{"formula": "LaNiRuSn2", "sg": "I-4m2", "xc": "DFT (PBEsol)", "remark": "without LO-TO splitting", "top zone-centre optical mode [1/cm]": 247}
{"formula": "RhAg4 intermetallic", "sg": "I4/m", "xc": "HISS", "wavenumber of the lowest-lying optical phonon at the Brillouin zone centre (negative if imaginary) [1/cm]": 105.1}